{"compound": "GeSn2N4", "space_group": "#11", "system": "[001] axis strained uniaxially by -1.5%", "method": "DFT (r2SCAN)", "energy relative to the unstrained structure [meV/atom]": 1.477, "uniaxial stress (tension positive) [GPa]": -1.800}
{"compound": "LiNiO2 (lithium nickelate)", "space_group": "#123", "system": "(110) in-plane biaxial strain of -0.75%", "method": "SevenNet-0 (machine-learned potential)", "energy relative to the unstrained structure [meV/atom]": 0.806, "⟨σ_∥⟩ (tension positive) [GPa]": -2.037}
{"compound": "Na2Be3S4", "space_group": "P-6m2", "system": "+2.4% biaxial strain in the (0001) plane", "method": "PET-OMat-S (machine-learned potential)", "energy relative to the unstrained structure [meV/atom]": 10.62, "⟨σ_∥⟩ (tension positive) [GPa]": 3.303}
{"compound": "HfVN2 (hafnium vanadium nitride)", "space_group": "#187", "system": "(0001) in-plane biaxial strain of -1.2%", "method": "PET-OMat-S (machine-learned potential)", "energy relative to the unstrained structure [meV/atom]": 4.454, "⟨σ_∥⟩ (tension positive) [GPa]": -5.970}
{"compound": "CoFe3 intermetallic", "space_group": "#123", "system": "(001) in-plane biaxial strain of +0.75%", "method": "EAM (force field)", "energy relative to the unstrained structure [meV/atom]": 0.668, "⟨σ_∥⟩ (tension positive) [GPa]": 1.258}
{"compound": "Al2Ga2PSb3", "space_group": "#6", "system": "+2.25% (001) biaxial strain, out-of-plane dimension fixed", "method": "MACE-MPA-0+D3(BJ) (machine-learned potential)", "energy relative to the unstrained structure [meV/atom]": 11.69, "⟨σ_∥⟩ (tension positive) [GPa]": 2.971}
{"compound": "ScAlO3 (scandium aluminate)", "space_group": "#161", "system": "[0001] axis strained uniaxially by -3.6%", "method": "rigid-ion Morse (force field)", "energy relative to the unstrained structure [meV/atom]": 10.56, "uniaxial stress (tension positive) [GPa]": -9.335}
{"compound": "monoclinic zirconium dioxide", "system": "(001) in-plane biaxial strain of +1.5%", "method": "SevenNet-l3i5 (machine-learned potential)", "energy relative to the unstrained structure [meV/atom]": 5.971, "⟨σ_∥⟩ (tension positive) [GPa]": 5.148}
{"compound": "NbP", "space_group": "P-6m2", "system": "-0.75% biaxial strain in the (10-10) plane", "method": "PET-OMAD-S (machine-learned potential)", "energy relative to the unstrained structure [meV/atom]": 1.901, "⟨σ_∥⟩ (tension positive) [GPa]": -2.463}
{"compound": "GeSi5", "space_group": "#44", "system": "[001] axis strained uniaxially by +1%", "method": "DFT (PBEsol)", "energy relative to the unstrained structure [meV/atom]": 0.743, "uniaxial stress (tension positive) [GPa]": 1.177}
{"compound": "InGaAlP3", "space_group": "P3m1", "system": "+2% biaxial strain in the (0001) plane, other dimensions held", "method": "DFT (PBE)", "remark": "doubtful: it includes the strain energy of another functional's geometry", "energy relative to the unstrained structure [meV/atom]": -10.52}
{"compound": "Al2Ga2InYP6", "space_group": "#8", "system": "(010) in-plane biaxial strain of -1.6%", "method": "MACE-MPA-0 (machine-learned potential)", "energy relative to the unstrained structure [meV/atom]": 4.702, "⟨σ_∥⟩ (tension positive) [GPa]": -1.992}
{"compound": "In4TeSeS2", "space_group": "#160", "system": "under +2.25% shear between [1-100] and [0001]", "method": "PBE+D3(BJ)", "energy relative to the unstrained structure [meV/atom]": 0.478, "shear stress [GPa]": 0.229}
{"compound": "LaYSc2O6", "space_group": "P-3m1", "system": "+2.25% biaxial strain in the (0001) plane, other dimensions held", "method": "PET-OMat-S (machine-learned potential)", "energy relative to the unstrained structure [meV/atom]": 14.40, "⟨σ_∥⟩ (tension positive) [GPa]": 6.691}
{"compound": "NbSe2", "system": "sheet, +2.4% biaxial strain in its plane", "method": "MACE-MPA-0 (machine-learned potential)", "energy relative to the unstrained structure [meV/atom]": 11.83, "avg. in-plane σ_2D (tension > 0) [N/m]": 2.260}
{"compound": "α-sodium metaaluminate", "system": "[1-100] axis strained uniaxially by -0.5%", "method": "PET-OMat-S (machine-learned potential)", "energy relative to the unstrained structure [meV/atom]": 0.236, "uniaxial stress (tension positive) [GPa]": -1.493}
{"compound": "La2Zr2O7", "space_group": "Fd-3m", "system": "+4.5% uniaxial strain along [001]", "method": "PET-MAD-S 1.6 (machine-learned potential)", "energy relative to the unstrained structure [meV/atom]": 17.91, "uniaxial stress (tension positive) [GPa]": 9.098}
{"compound": "LiAg3", "space_group": "P63/mmc", "system": "+3% biaxial strain in the (0001) plane", "method": "LDA (VWN)", "remark": "doubtful: it includes the strain energy of another functional's geometry", "energy relative to the unstrained structure [meV/atom]": 23.30}
{"compound": "Cd3SSe2", "space_group": "R3", "system": "+3% biaxial strain in the (0001) plane", "method": "Stillinger-Weber (force field)", "energy relative to the unstrained structure [meV/atom]": 17.41, "⟨σ_∥⟩ (tension positive) [GPa]": 3.338}
{"compound": "Ti2CO2", "space_group": "#119", "system": "[100] axis strained uniaxially by +1%", "method": "DFT (r2SCAN)", "energy relative to the unstrained structure [meV/atom]": 0.756, "uniaxial stress (tension positive) [GPa]": 1.804}
{"compound": "SnZn2GeO6", "space_group": "#146", "system": "(10-10) in-plane biaxial strain of -3%", "method": "SevenNet-0 (machine-learned potential)", "energy relative to the unstrained structure [meV/atom]": 17.91, "⟨σ_∥⟩ (tension positive) [GPa]": -8.980}
{"compound": "ScBa2NbO6", "space_group": "P4/mmm", "system": "-0.8% biaxial strain in the (001) plane", "method": "MACE-MPA-0 (machine-learned potential)", "energy relative to the unstrained structure [meV/atom]": 1.828, "⟨σ_∥⟩ (tension positive) [GPa]": -2.554}
{"compound": "Nb2CuAl", "space_group": "Pmmm", "system": "+2% biaxial strain in the (001) plane, other dimensions held", "method": "PET-MAD-S 1.6 (machine-learned potential)", "energy relative to the unstrained structure [meV/atom]": 13.05, "⟨σ_∥⟩ (tension positive) [GPa]": 6.280}
{"compound": "ZrW3TiC5 (zirconium tungsten titanium carbide)", "space_group": "#160", "system": "(0001) in-plane biaxial strain of -2.4%", "method": "DFT (PBEsol)", "remark": "doubtful", "energy relative to the unstrained structure [meV/atom]": 18.34}
{"compound": "HgCdPCl", "space_group": "#25", "system": "(010) in-plane biaxial strain of +2.4%", "method": "DFT (PBE)", "energy relative to the unstrained structure [meV/atom]": 4.609, "⟨σ_∥⟩ (tension positive) [GPa]": 1.127}
{"compound": "ScAl3C3 (scandium aluminum carbide)", "space_group": "#194", "system": "(0001) in-plane biaxial strain of +0.75%", "method": "DFT (PBEsol)", "energy relative to the unstrained structure [meV/atom]": 1.498, "⟨σ_∥⟩ (tension positive) [GPa]": 3.302}
{"compound": "Ga2MgGeN4", "space_group": "#82", "system": "+1.5% (001) biaxial strain, out-of-plane dimension fixed", "method": "DFT (PBEsol)", "energy relative to the unstrained structure [meV/atom]": 5.951, "⟨σ_∥⟩ (tension positive) [GPa]": 5.344}
{"compound": "ordered Si0.5Ge0.5", "space_group": "#6", "system": "[010] axis strained uniaxially by +1.6%", "method": "Tersoff (force field)", "energy relative to the unstrained structure [meV/atom]": 2.475, "uniaxial stress (tension positive) [GPa]": 2.319}
{"compound": "fluorite-type Sn2Pt", "space_group": "#225", "system": "-2.4% (001) biaxial strain, out-of-plane dimension fixed", "method": "DFT (PBEsol)", "remark": "doubtful", "energy relative to the unstrained structure [meV/atom]": 19.78}
{"compound": "hexagonal gadolinia", "system": "(0001) in-plane biaxial strain of +1%", "method": "SevenNet-l3i5 (machine-learned potential)", "energy relative to the unstrained structure [meV/atom]": 2.276, "⟨σ_∥⟩ (tension positive) [GPa]": 2.464}
{"compound": "W2MoO9 (tungsten molybdenum oxide)", "space_group": "#65", "system": "(001) in-plane biaxial strain of +2.25%", "method": "DFT (PBE)", "remark": "doubtful", "energy relative to the unstrained structure [meV/atom]": 19.48}
{"compound": "Ag2Cu2Al intermetallic", "space_group": "#160", "system": "+1.6% (0001) biaxial strain, out-of-plane dimension fixed", "method": "EAM (force field)", "energy relative to the unstrained structure [meV/atom]": 5.997, "⟨σ_∥⟩ (tension positive) [GPa]": 3.778}